DFT results

formula	case	theory	remark	energy change on moving the solute from a substitutional site in bulk CuAl2 to the segregation site [eV]
Ag replacing Cu at the (112)[1-10] STGB in θ-CuAl2	solute at the Cu site with the most free volume, 1 atom per 0.83 nm²	r²SCAN	not checked against measurements	-0.44